DFT results

C₃Nb₂Ti₂ (space group R3m) by r2SCAN → density 6.266 g/cm^3, mean nearest-neighbor separation 2.141 Å, cell length a 3.134 Å, lattice constant c 29.69 Å, mean first-shell distance at the Ti site 2.176 Å
AuIn₅S₄Se₄ (space group P4̄2m) by r2SCAN → density 5.285 g/cm^3, mean nearest-neighbor separation 2.538 Å, cell length a 5.749 Å, lattice constant c 11.55 Å, mean Au-site bond distance (CN = 4) 2.615 Å